compound & system & theory & remark & result \\
\hline
gas-phase reaction As(NMe2)3 → As(NMe2)2 + NMe2 & - & PBE0-D3(BJ) & not checked against measurements & enthalpy of bond dissociation at 298 K 228.0 kJ/mol; reaction entropy change at 298 K, 1 bar 210 J/(mol K) \\
gas-phase reaction Mg(NCO)2 → Mg(NCO) + NCO & - & r2SCAN-D4//PBE0-D3(BJ) & not checked against measurements & enthalpy of bond dissociation at 298 K 442.4 kJ/mol \\
gas-phase reaction GeH2(thf) → GeH2 + THF & thf: tetrahydrofuran & r2SCAN-D4//PBE0-D3(BJ) & not checked against measurements & enthalpy of bond dissociation at 298 K 82.6 kJ/mol \\
gas-phase reaction ReF5 → ReF4 + F & - & ωB97M-V//PBE0-D3(BJ) & - & enthalpy of bond dissociation at 298 K 382.4 kJ/mol; free energy change ΔG for the reaction at 298 K, 1 bar 342 kJ/mol; free energy change ΔG for the reaction at 500 K, 1 bar 315 kJ/mol; free energy change ΔG for the reaction at 700 K, 1 bar 288 kJ/mol \\
gas-phase reaction Zn(iPr-fmd)2 → Zn(iPr-fmd) + iPr-fmd & iPr-fmd: N,N'-diisopropylformamidinato & PBE0-D3(BJ) & not checked against measurements & enthalpy of bond dissociation at 298 K 357.7 kJ/mol; reaction entropy change at 298 K, 1 bar 217 J/(mol K) \\
gas-phase reaction Sn(EtCp)2 → Sn(EtCp) + EtCp & - & ωB97M(2)//PBE0-D3(BJ) & not checked against measurements & enthalpy of bond dissociation at 298 K 277.7 kJ/mol \\
the gas-phase reaction BCl(NMe2)2 → BCl(NMe2) + NMe2 & - & r2SCAN-D4//PBE0-D3(BJ) & not checked against measurements & enthalpy of bond dissociation at 298 K 425.0 kJ/mol \\
gas-phase reaction Mo(NtBu)2H2 → Mo(NtBu)2H + H & - & CCSD(T)//PBE0-D3(BJ) & not checked against measurements & enthalpy of bond dissociation at 298 K 305.5 kJ/mol \\
the gas-phase reaction SiF3(OMe) → SiF2(OMe) + F & - & ωB97M-V//PBE0-D3(BJ) & - & enthalpy of bond dissociation at 298 K 683.9 kJ/mol; free energy change ΔG for the reaction at 298 K, 1 bar 638 kJ/mol; free energy change ΔG for the reaction at 500 K, 1 bar 607 kJ/mol; free energy change ΔG for the reaction at 700 K, 1 bar 576 kJ/mol \\
gas-phase reaction ZnH(SiH3) → Zn(SiH3) + H & - & ωB97M-V//PBE0-D3(BJ) & - & enthalpy of bond dissociation at 298 K 321.2 kJ/mol; free energy change ΔG for the reaction at 298 K, 1 bar 286 kJ/mol; free energy change ΔG for the reaction at 500 K, 1 bar 261 kJ/mol; free energy change ΔG for the reaction at 700 K, 1 bar 236 kJ/mol \\
the gas-phase reaction AsMe2 → AsMe + Me & - & r2SCAN-D4//PBE0-D3(BJ) & - & enthalpy of bond dissociation at 298 K 236.2 kJ/mol \\
gas-phase reaction RhCp(CO)(py) → RhCp(py) + CO & py: pyridine & ωB97M-V//PBE0-D3(BJ) & not checked against measurements & enthalpy of bond dissociation at 298 K 119.7 kJ/mol; free energy change ΔG for the reaction at 298 K, 1 bar 80 kJ/mol; free energy change ΔG for the reaction at 500 K, 1 bar 50 kJ/mol; free energy change ΔG for the reaction at 700 K, 1 bar 21 kJ/mol \\
the gas-phase reaction SiH3(NSi2H6) → SiH3 + NSi2H6 & NSi2H6: disilylamido & PBE0-D3(BJ) & not checked against measurements & enthalpy of bond dissociation at 298 K 435.5 kJ/mol; reaction entropy change at 298 K, 1 bar 182 J/(mol K) \\
the gas-phase reaction Ta(NtBu)I3 → Ta(NtBu)I2 + I & - & ωB97M-V//PBE0-D3(BJ) & - & enthalpy of bond dissociation at 298 K 314.9 kJ/mol; free energy change ΔG for the reaction at 298 K, 1 bar 267 kJ/mol; free energy change ΔG for the reaction at 500 K, 1 bar 233 kJ/mol; free energy change ΔG for the reaction at 700 K, 1 bar 199 kJ/mol \\
the gas-phase reaction Si(CH2Ph)(NMe2)3 → Si(NMe2)3 + CH2Ph & - & ωB97M-V//PBE0-D3(BJ) & - & enthalpy of bond dissociation at 298 K 348.0 kJ/mol; free energy change ΔG for the reaction at 298 K, 1 bar 285 kJ/mol; free energy change ΔG for the reaction at 500 K, 1 bar 241 kJ/mol; free energy change ΔG for the reaction at 700 K, 1 bar 196 kJ/mol \\
gas-phase reaction Zr(iPr)(OMe)3 → Zr(OMe)3 + iPr & - & r2SCAN-D4//PBE0-D3(BJ) & not checked against measurements & enthalpy of bond dissociation at 298 K 232.8 kJ/mol \\
gas-phase reaction Cr(CO)5(SMe2) → Cr(CO)5 + Me2S & - & ωB97M-V//PBE0-D3(BJ) & this method missed its lab check & enthalpy of bond dissociation at 298 K 130.4 kJ/mol; free energy change ΔG for the reaction at 298 K, 1 bar 80 kJ/mol; free energy change ΔG for the reaction at 500 K, 1 bar 44 kJ/mol; free energy change ΔG for the reaction at 700 K, 1 bar 8 kJ/mol \\
gas-phase reaction Ga(acac)3 → Ga(acac)2 + acac & acac: acetylacetonato & ωB97M(2)//PBE0-D3(BJ) & not checked against measurements; the program warned about an electronic state & enthalpy of bond dissociation at 298 K 434.8 kJ/mol \\
gas-phase reaction SnMe3(nPr) → SnMe3 + nPr & - & CCSD(T)//PBE0-D3(BJ) & - & enthalpy of bond dissociation at 298 K 282.3 kJ/mol \\
gas-phase reaction GeF4(SMe2) → GeF4 + Me2S & - & r2SCAN-D4//PBE0-D3(BJ) & not checked against measurements & enthalpy of bond dissociation at 298 K 54.0 kJ/mol \\
gas-phase reaction SnHCl3 → SnHCl2 + Cl & - & r2SCAN-D4//PBE0-D3(BJ) & - & enthalpy of bond dissociation at 298 K 358.3 kJ/mol \\
gas-phase reaction AgCl(CNMe) → AgCl + CNMe & CNMe: methyl isocyanide & PBE0-D3(BJ) & not checked against measurements & enthalpy of bond dissociation at 298 K 163.4 kJ/mol; reaction entropy change at 298 K, 1 bar 146 J/(mol K) \\
gas-phase reaction Ti(C5Me5)(OH)3 → Ti(C5Me5)(OH)2 + OH & - & r2SCAN-D4//PBE0-D3(BJ) & not checked against measurements & enthalpy of bond dissociation at 298 K 425.1 kJ/mol \\
gas-phase reaction Ca(EtCp)2 → Ca(EtCp) + EtCp & - & ωB97M(2)//PBE0-D3(BJ) & not checked against measurements & enthalpy of bond dissociation at 298 K 380.1 kJ/mol \\